DFT results

When the band of the symmetric Ga-C stretch of CH3 bonded to Ga (one mode per cell) at the reacting site after the step Hf-O-H* + GaMe3 → Hf-O-GaMe2* + CH4 (earlier: HfCl4 binds at O-H and loses Cl as HCl, then H2O replaces the grafted group's Cl with OH, releasing HCl (three times)) on (101)-oriented alpha-cristobalite SiO2 with 4.9 Q3 Si-OH surface sites per nm² (1.6 nm² surface cell) is calculated with r²SCAN+rVV10 (remark: not checked against measurements; the product may have lower forms), the infrared intensity I⊥ (per cell, field perpendicular to the surface plane) is 2.0 km/mol.

We ran r²SCAN+rVV10 on B1-phase Al0.75Sc0.25N with Mg occupying 8.33% and Si occupying 8.33% of cation sites (σ = 0, single SQS configuration, Al28Sc12Si4Mg4N48) and found that its V per cation is 18.23 Å³.

We ran DFT (PBEsol) on InN (P63mc) (wurtzite structure, in shear on (0001) along [1-100], other stresses relaxed) (remark: the same calculation in r2SCAN missed its lab check) and found that its ideal shear strength τ_max (first peak of true stress vs. strain) is 9.99 GPa.

We ran ωB97M-V/SMD//B3LYP-D4 on the aqueous cleavage of the Ga-O bond of Ga(OH)F(H2O)-OGa(OH)2(H2O) (a cluster model of Ga2O3) by H2O2 (keeping its O-O bond) (3 further explicit waters, etchant at 1 mol/L, a path on which the metal first binds the new group) (remark: this method missed its lab check; includes the metal's uptake of water; the metal may hold too few waters; forms with a further bridge, which can be much lower, were left out) and found that its relative electronic energy of TS1 (Ga–O bond forming, separated reactants = 0) is -79.2 kJ/mol, its ΔEel(INT1, bond intact, new non-aqua ligand on the metal) vs. separated reactants is -87.9 kJ/mol, its ΔE(TS2, 2 H transfers) relative to separated reactants is -59.3 kJ/mol, its ΔEel of INT2 vs. separated reactants (scissile bond intact, new non-aqua ligand on the metal) is -93.2 kJ/mol and its electronic energy of TS3 (Ga–O bond cleavage and H transfer) relative to separated reactants is -55.1 kJ/mol.

When an O atom (bonded to 1 In, 1 Ga and 1 Zn; 3.18 Å from the defect) at interstitial H (charge +1; as a hydroxyl; nearest metals Zn at 2.4 Å, In at 2.7 Å, In at 2.7 Å, Zn at 2.9 Å and Zn at 3.0 Å) in amorphous indium gallium zinc oxide with an atomic ratio of In:Ga:Zn = 2:1:3 is calculated with DFT (r2SCAN) (remark: not checked against measurements; a learned potential made the glass; without the cell's charged background, about 0.2 eV higher per unit of positive charge; with the core hole its sign may differ), the initial-state chemical shift of the O 1s binding energy from its mean in the defect-free film is -0.10 eV and the defect-induced initial-state shift in the O 1s binding energy of the same atom is 0.24 eV.

We ran r²SCAN+rVV10 on a single SnSe2 sheet on a polar monolayer Ga2Se3 substrate of the α-In2Se3 structure type (1×1 on 1×1 cells, the polar layer strained to fit) (remark: not checked against measurements) and found that its absolute vacuum-level offset across a lone α-In2Se3-type Ga2Se3 layer on this lattice is 1.253 V.

We ran DD-RSH-CAM on hafnium replacing gallium (HfGa) in luzonite Ga0.75Al0.25As (P-43m) (atomically ordered alloy) (remark: spin-orbit coupling matters here, and is left out; less sure for a partly filled d or f shell; this method missed its lab check) and found that its (+/0) donor level above the valence band is 1.40 eV and its (+/0) donor level below the conduction band is 0.49 eV.

We ran harmonic transition-state theory on optB88-vdW//rev-vdW-DF2 on the reaction Ni(CH2CHCH2)(Cp)* → Ni(CH2CHCH)(Cp)* + H* on Al/Ni-terminated NiAl(110) precovered with 4.3 C2H5 per nm² (supercell area of 0.94 nm²) (remark: the same calculation in rev-vdW-DF2 missed its lab check on clean surfaces' barriers; the layer rearranges into a higher form than its reference, and a lower one may exist; may be too fast, as any rise to the separated fragments isn't counted) and found that its log10 k_fwd (s⁻¹) at 200 °C is -2.2, its log10 k_fwd (s⁻¹) at 300 °C is 0.3, its log10 k_fwd (s⁻¹) at 400 °C is 2.1 and its decadic logarithm of the reactive sticking coefficient at 300 °C in the absence of blocking by the layer is -12.9.

We ran r²SCAN-D4/SMD//B3LYP-D4 on aqueous-phase rupture of the Sn–O linkage by HCl in a tin-oxo photoresist modeled as the cluster Sn(CH3)2(OH)-OSn(OH)2CH3 (3 extra explicit H2O, [preassociated etchant] = 1 M, via initial coordination of the entering group to the metal) (remark: this method missed its lab check; includes the metal's uptake of water; the metal may hold too few waters; forms with a further bridge, which can be much lower, were left out) and found that its G_rel of the reactant complex (RC) at 25 °C, with the infinitely separated reactants set to zero is -50.5 kJ/mol, its ΔG(INT) relative to isolated reactants (bond unbroken, new metal-bound group other than H₂O, T = 25 °C) is -52.5 kJ/mol and its ΔG(separated reactants → product complex) at 25 °C is -43.2 kJ/mol.

We ran HSE06 on r²SCAN+rVV10 geometries on ZrO2 + 6.25 at.% In (cation basis), orthorhombic Pbca, antipolar, with 1.56% of O sites empty to balance the dopant charge (-2% biaxial strain relative to the polar phase's (111) plane, lowest-energy orientation for this phase, one Zr30In2O63 SQS cell) (remark: not checked against measurements) and found that its film energy relative to the polar orthorhombic phase (Pca2_1) film is -8.2 meV per formula unit.

When vanadium replacing aluminum in B3 aluminum arsenide (ground-state configuration in each charge state) is calculated with DD-r²SCAN (remark: not checked against measurements), the relaxation volume in charge state -1 with the Fermi level at the valence band maximum is 6.2 Å³, the trace of the relaxation volume tensor for q = -1, EF at the CBM is 9.1 Å³, the slope of defect formation energy vs. (001) biaxial tensile strain, charge state -1, Fermi level at VBM is -32 meV/%, the rate of change of the formation energy with uniaxial-stress tensile strain along [110], q = -1, Fermi energy at the valence band edge, lowest value over orientations is -26 meV/% and the maximum strain derivative of the defect formation energy over orientations, uniaxial tension along [110], charge state -1, Fermi level at the VBM is -5 meV/%.

When a Zn atom (bonded to 3 O and 1 H; to 4 O without the defect; 1.77 Å from the defect) at an O vacancy holding one H (charge -1; as H on metal; the missing O was bonded to 1 In and 2 Zn; nearest metals Zn at 1.7 Å, In at 1.9 Å, Zn at 2.0 Å, Zn at 3.1 Å and Zn at 3.4 Å) in amorphous In-Zn oxide (In:Zn = 1:1) is calculated with LAK on r²SCAN geometries (remark: such values missed their lab check; a learned potential made the glass; it may ionize in a larger cell; metals trap two of the electrons, and in HSE06 such forms are almost never as stable as charge +1), the ⁶⁷Zn NQCC (C_Q) is -20.4 MHz.